Computed values

crystal; case; functional; remark; E_B(Cl 2p3/2) (adsorbate-free surface E_vac = 0, calibrated to one experimental line) [eV]
α-cristobalite SiO2(101) surface with 4.9 single silanol groups per nm²; "Cl atom (in ClH3NSi; bonded to Si) of the adsorbed product of the step O-SiHCl2* + NH3 → O-SiHCl(NH2)* + HCl (earlier: SiHCl3 binds at O-H and loses Cl as HCl), θ = 0.61 nm⁻²"; PBEsol ΔSCF on r2SCAN+rVV10 geometries; "its lab check passed, but had no case like this; the product may have lower forms"; 205.97